With RPBE, we obtain for ordered Sn0.5Ge0.5Se0.25Te0.75 (010) (Cm) (8.6 Å film) an ionization energy of 4.40 eV.